Simulation summary

Calculations on BiKO₆Tc₂ [No. 146] with HSE06+D3 yield a net magnetization of 0.00 μ_B/atom.